formula & case & theory & remark & result \\
\hline
polar o-phase (Pca21) HfO2 (100) film with 6 layers of metal ions and vacuum on both sides & polar axis ∥ c, 2 O removed and 2 NH put in instead at each surface of a 25 Å² cell & r²SCAN+rVV10 & not checked against measurements; sensitive to the arrangement of H; the k-mesh can miss a band edge & electron affinity from the bulk CBM, averaged over both surfaces 0.92 eV \\
isolated slab with 8 metal-atom layers built from bulk P21/c Hf0.5Zr0.5O2 in the (001) orientation & alternating Hf and Zr planes, 2 O per surface per 27 Å² cell replaced by 2 F each & one-shot HSE06 on r²SCAN+rVV10 orbitals and geometries & not checked against measurements; the k-mesh can miss a band edge & bulk-referenced EA on the higher-vacuum-level side of the slab 4.69 eV; electron affinity from the bulk CBM at the surface with the lower vacuum level 4.61 eV \\
polar o-phase (Pca21) ZrO2 (110) film with 8 layers of metal ions and vacuum on both sides & polar axis ∥ c, 1 O removed and 1 NH put in instead at each surface of a 37 Å² cell & one-shot HSE06 on r²SCAN+rVV10 orbitals and geometries & not checked against measurements; sensitive to the arrangement of H; the k-mesh can miss a band edge & electron affinity from the bulk CBM, averaged over both surfaces 1.16 eV \\